Simulation summary

bare α-Al2O3(0001), surface Al atom (bonded to 3 O, and to O of the adsorbate; 0.4 Å above the adsorbate-free surface's top heavy atom) beside reacted CF3COOH (split into C2F3O2 (on Al) and H (on O)), coverage 0.73 per nm²
functional: r2SCAN ΔSCF on r2SCAN+rVV10 geometries
remark: its lab check passed, but had no case like this; other products may be lower
aluminum 2p3/2 core-electron binding energy shift (ΔCEBE) from the same level in the substrate: -0.17 eV
initial-state contribution to the Al 2p3/2 core-level shift relative to the substrate peak: -0.62 eV
final-state relaxation term in BE(Al 2p3/2) − BE(substrate Al 2p3/2): 0.45 eV

bare (110) face of NiAl, surface Al atom (bonded to 6 Ni and 4 Al, and to C of the adsorbate; 0.1 Å below the adsorbate-free surface's top heavy atom; one of 2 alike) beside intact adsorbed C2H2, adsorption density 1.08 nm⁻²
functional: r2SCAN ΔSCF on r2SCAN+rVV10 geometries
remark: its lab check passed, but had no case like this
aluminum 2p3/2 core-electron binding energy shift (ΔCEBE) from the same level in the substrate: -0.08 eV
initial-state contribution to the Al 2p3/2 core-level shift relative to the substrate peak: -0.03 eV
final-state relaxation term in BE(Al 2p3/2) − BE(substrate Al 2p3/2): -0.05 eV

bare (10$\bar{1}$0) face of AlN, surface Al atom (bonded to 4 N, and to In of the adsorbate; 1.0 Å below the adsorbate-free surface's top heavy atom) beside intact adsorbed InMe3, adsorption density 1.08 nm⁻²
functional: HSE06 ΔSCF on r2SCAN+rVV10 geometries
remark: its lab check passed, but had no case like this; partly dissociated, with a bond stretched by over 18%; at best metastable, as a reacted form is lower
aluminum 2p3/2 core-electron binding energy shift (ΔCEBE) from the same level in the substrate: 0.09 eV

bare (110) face of RuAl, surface Al atom (bonded to 6 Ru and 3 Al, and to O of the adsorbate; level with the adsorbate-free surface's top heavy atom; one of 2 alike) beside intact adsorbed acetone, adsorption density 1.00 nm⁻²
functional: PBEsol ΔSCF on r2SCAN+rVV10 geometries
remark: its lab check passed, but had no case like this
aluminum 2p3/2 core-electron binding energy shift (ΔCEBE) from the same level in the substrate: 0.63 eV

β-Si3N4(0001) with 6.0 NH2 and 6.0 NH per nm², Al atom (in C2H7AlN; bonded to N and C, and to 3 N of the surface) of the adsorbed product of the step N-AlEt2* + NH3 → N-AlEt(NH2)* + C2H6 (earlier: AlEt3 monomer binds at N-H and loses Et as C2H6), coverage 0.67 per nm²
functional: HSE06 ΔSCF on r2SCAN+rVV10 geometries
remark: not checked against measurements; the product may have lower forms
shift in Al 2p3/2 binding energy from that of Al bonded to 3 C in triethylaluminium vapour: -1.98 eV

TiN(111) with a mixed O/OH termination (O:OH = 2:1) filling all sites of the next N layer, Al atom (bonded to 3 Cl, and to O of the surface) of intact adsorbed AlCl3, adsorption density 1.08 nm⁻²
functional: RPBE ΔSCF on r2SCAN+rVV10 geometries
remark: not checked against measurements; an idealized termination
Al 2p3/2 chemical shift from aluminum bonded to 3 Cl in the free AlCl$_3$ molecule, vacuum-referenced by adding the adsorbate-free surface's work function: -3.87 eV